Simulation summary

DFT (r2SCAN) gives an O atom (bonded to 2 In and 1 Ga; 3.34 Å from the defect) at interstitial H (charge +1; as a hydroxyl; nearest metals Ga at 2.5 Å, In at 2.7 Å, In at 2.8 Å, Ga at 3.1 Å and In at 3.1 Å) in amorphous-phase InGaZnO4 (remark: not checked against measurements; a learned potential made the glass; without the cell's charged background, about 0.2 eV higher per unit of positive charge; with the core hole its sign may differ) an O 1s XPS binding energy shift (initial-state approximation) referenced to the mean of all O sites in the defect-free film of -0.15 eV and a ΔE_B(O 1s, initial state) with respect to the same site in the defect-free cell of 0.01 eV.